First-principles data

compound  space group  case  method  remark  result
ordered Hf0.5Zr0.5O2  No. 7  substitutional F on the O site (F_O), an ordered alloy, in its lowest form at each charge  DFT-HSE06  not checked against measurements  relaxation volume in charge state -1 with the Fermi level at the valence band maximum 4.7 Å3; relaxation volume ΔV_rel of the -1 charge state, Fermi energy at the conduction band edge 3.0 Å3; rate of change of the formation energy with equibiaxial tensile strain in (001), charge -1, Fermi level at the top of the valence band -2 meV/%; rate of change of formation energy with axial tensile strain, stress applied along [100] only, charge -1, electron chemical potential at the valence band maximum 19 meV/%
elementary step NH3* + F* ⟶ NH2* + HF* on F-precovered Mo(110) at 10.7 F per nm²  -  1.12 nm² cell  rev-vdW-DF2  this method missed its lab check on clean surfaces' barriers; an adsorbed state may be short-lived; the layer has a lower arrangement that the search missed; the layer rearranges into a higher form than its reference, and a lower one may exist  reverse activation barrier from the separately adsorbed products 0.42 eV
an O vacancy near the interface of SiO2 on 4H-SiC(1-100)  -  2.6 Å into the amorphous SiO2 from interface 2, at a site bonded to 2 Si  DFT-r2SCAN  one site in one model; shallow levels aren't counted  energetically favored charge state across the whole 4H-SiC bandgap 0.00 e
gas-phase ion-pair formation e⁻ + GaMe(OtBu) → GaMe⁺ + OtBu⁻ + e⁻  -  -  PBE0-D3(BJ)//ωB97X-D3(BJ)  not checked against measurements  thermochemical threshold Eth(0 K) 8.40 eV
S substituting for Si at the coincidence interface of tetragonal MoSi2(110) with β-Si3N4(0001)  -  substituting for Si 3.4 Å from the interface plane, one solute atom per 0.53 nm², matched at 3:1 surface cells, rotated by 29.9°, Si3N4 strained by 3.1% and 2.8%  DFT-r2SCAN  not checked against measurements; an idealized interface, with no sites tried inside the Si3N4  E_seg vs. substitutional solute in bulk MoSi2 (E_seg < 0: segregation favored) -1.61 eV
α-cristobalite SiO2 (101) with silanol number αOH = 4.9 nm⁻² (single silanols)  -  surface Si atom (bonded to 3 O, and to Al of the adsorbate; 1.7 Å below the adsorbate-free surface's top heavy atom) beside reacted AlCl (turned into AlClHO (with OH from the slab, on O and Si)), coverage 0.61 per nm²  r2SCAN+rVV10  other products may be lower  minimum bond distance r_min(Si–O) 1.64 Å; longest Si–O bond 1.66 Å; length of the Si-Al bond to the adsorbed species 2.49 Å
β-silicon nitride  -  substitutional Mg on the Si site neighboring substitutional Mg on the Si site (Mg_Si–Mg_Si), charge -2, C1 symmetry, local vibrational mode: the highest of 2 found about its light atoms, mostly of atoms other than the defect's Mg  DFT-r2SCAN  the defect has a further local mode, which wasn't calculated; further local modes may be missing  harmonic ¹⁴N → ¹⁵N isotope shift for an N atom 1.92 Å from the defect Mg atom -24.5 cm^-1
In(CH3)3/Cu(100) (clean surface)  -  coverage 0.99 per nm², reacted: split into InCH3 (on Cu) and 2 × CH3 (on Cu), 2 In-C bonds opened  rev-vdW-DF2  the same calculation in r2SCAN+rVV10 missed its lab check  reaction energy for chemisorption from the gas, with reaction at the surface (negative = exothermic) -1.31 eV
loss of one F atom from adsorbed BF2 to the Ru(0001) surface, leaving BF* and F*  -  -  rev-vdW-DF2  this method missed its lab check  reaction barrier measured from the adsorbed reactant 0.71 eV
InGaZnO4  P2/m  Sn on Ga's site next to a vacancy of Zn, Ga and Zn ordered in rows, charge 0, spin 1/2, about C1 symmetry, nucleus: Sn with 5 O at 1.95 to 2.05 Å, part of the defect, 4.84 Å from the atom with the most spin  DFT-HSE06  this charge is never the stable one  site spin magnetisation (Voronoi-cell integration) 0.000 electrons
hydrogen-terminated silicon (111) with one hydrogen atom on each outermost silicon atom  -  O atom (in Cl2HMoO2; bonded to Mo, and to 2 Si of the surface) of reacted MoO2Cl2 (split into Cl2MoO (on H and Si) and O (on Si)), coverage 0.87 per nm²  HSE06 ΔSCF on r2SCAN+rVV10 geometries  its lab check passed, but had no case like this; other products may be lower  oxygen 1s ionisation energy referred to the adsorbate-free surface's vacuum level after calibration against a single measured line 536.50 eV
CH3CHCH adsorbed on the (110) facet of Al3Ti with Al as the terminating layer  -  -  rev-vdW-DF2  -  minimum adsorbate–surface C–Al distance 1.99 Å; minimum adsorbate–surface C–Ti distance 2.40 Å; minimum adsorbate–surface H–Ti distance 2.05 Å; longest C-H bond length in the adsorbate 1.14 Å; length of the longest C-C bond within the adsorbed species 1.50 Å